Compound  Space group  Functional  Result
Pd₅PtIn₂  Pbam, #55  r²SCAN  field gradient Vzz (Pt) -8.55 ×10²¹ V/m²; field gradient's asymmetry (Pt) 0.15
BaNiIrGe₂  I4̄m2, #119  r²SCAN  field gradient Vzz (Ir) 3.66 ×10²¹ V/m²; field gradient's asymmetry (Ir) 0.00; quadrupole coupling size (Ir) 72.2 MHz; highest NQR line (Ir) 36.1 MHz
Cu₃Au  Pmmn, #59  r²SCAN  field gradient Vzz (Au) 2.07 ×10²¹ V/m²; field gradient's asymmetry (Au) 0.07; quadrupole coupling size (Au) 27.4 MHz; highest NQR line (Au) 13.7 MHz
Cs₂HgZn₃F₁₂  C2/m, #12  r²SCAN  field gradient Vzz (Hg) 10.5 ×10²¹ V/m²; field gradient's asymmetry (Hg) 0.48
FePd₂Pt  P4/mmm, #123  r²SCAN  field gradient Vzz (Pt) -5.08 ×10²¹ V/m²; field gradient's asymmetry (Pt) 0.00
IrGa2Al  Cmcm  r²SCAN  field gradient Vzz (Ir) 20.7 ×10²¹ V/m²; field gradient's asymmetry (Ir) 0.56; quadrupole coupling size (Ir) 409 MHz; highest NQR line (Ir) 215 MHz
Y₃Pt₂Al₃  Pnma, #62  r²SCAN  field gradient Vzz (Pt) 15.4 ×10²¹ V/m²; field gradient's asymmetry (Pt) 0.23
ScRh₂IrB  P4/mmm, #123  r²SCAN  field gradient Vzz (Rh) -2.49 ×10²¹ V/m²
MgPtGa₆  C2/m, #12  r²SCAN  field gradient Vzz (Pt) 12.5 ×10²¹ V/m²; field gradient's asymmetry (Pt) 0.76
Fe₂Ni₆Ir  C2/m, #12  r²SCAN  field gradient Vzz (Ir) -3.30 ×10²¹ V/m²; field gradient's asymmetry (Ir) 0.99; quadrupole coupling size (Ir) 65.2 MHz; highest NQR line (Ir) 37.6 MHz
Co₂RhIr₂  P3̄m1, #164  r²SCAN  field gradient Vzz (Ir) 3.76 ×10²¹ V/m²; field gradient's asymmetry (Ir) 0.00; quadrupole coupling size (Ir) 74.3 MHz; highest NQR line (Ir) 37.1 MHz
Ti₅Rh₆Au  Immm, #71  r²SCAN  field gradient Vzz (Au) -4.41 ×10²¹ V/m²; field gradient's asymmetry (Au) 0.63; quadrupole coupling size (Au) 58.4 MHz; highest NQR line (Au) 31.0 MHz
Y₃Rh₂Ir  P4/mmm, #123  r²SCAN  field gradient Vzz (Ir) 1.67 ×10²¹ V/m²; field gradient's asymmetry (Ir) 0.00; quadrupole coupling size (Ir) 33.0 MHz; highest NQR line (Ir) 16.5 MHz
ScZr₂NiAu₂Al₃  Amm2, #38  r²SCAN  field gradient Vzz (Au) 11.2 ×10²¹ V/m²; field gradient's asymmetry (Au) 0.84; quadrupole coupling size (Au) 149 MHz; highest NQR line (Au) 82.6 MHz
Ca₃LaPt₄  P4/mmm, #123  r²SCAN  field gradient Vzz (Pt) 5.56 ×10²¹ V/m²; field gradient's asymmetry (Pt) 0.95
Pd14PtAg  Amm2  r²SCAN  field gradient Vzz (Pt) -4.87 ×10²¹ V/m²; field gradient's asymmetry (Pt) 0.30
BaCuOsO₅  C2/c, #15  r2SCAN+U  field gradient Vzz (Os) -10.1 ×10²¹ V/m²; field gradient's asymmetry (Os) 0.81; quadrupole coupling size (Os) 210 MHz; highest NQR line (Os) 116 MHz
K₃AuGe₄  Pmmn, #59  r²SCAN  field gradient Vzz (Au) -46.7 ×10²¹ V/m²; field gradient's asymmetry (Au) 0.12; quadrupole coupling size (Au) 618 MHz; highest NQR line (Au) 310 MHz
Pd₁₄AuSb  Amm2, #38  r²SCAN  field gradient Vzz (Au) 15.0 ×10²¹ V/m²; field gradient's asymmetry (Au) 0.24; quadrupole coupling size (Au) 198 MHz; highest NQR line (Au) 100 MHz
Ba₄Pt₂Ag₅  P2/m, #10  r²SCAN  field gradient Vzz (Pt) 26.7 ×10²¹ V/m²; field gradient's asymmetry (Pt) 0.31
Nb₂AuAl₃  P6₃/mmc, #194  r²SCAN  field gradient Vzz (Au) 4.21 ×10²¹ V/m²; field gradient's asymmetry (Au) 0.00
RbIrO₄  C2/c, #15  r²SCAN  field gradient Vzz (Ir) 5.47 ×10²¹ V/m²; field gradient's asymmetry (Ir) 0.48
AuIn₃O₆  P1̄, #2  r²SCAN  field gradient Vzz (Au) 9.46 ×10²¹ V/m²; field gradient's asymmetry (Au) 0.76; quadrupole coupling size (Au) 125 MHz; highest NQR line (Au) 68.3 MHz
CrPdPt₂  P4/mmm, #123  r²SCAN  field gradient Vzz (Cr) 0.03 ×10²¹ V/m²; field gradient Vzz (Pt) -6.26 ×10²¹ V/m²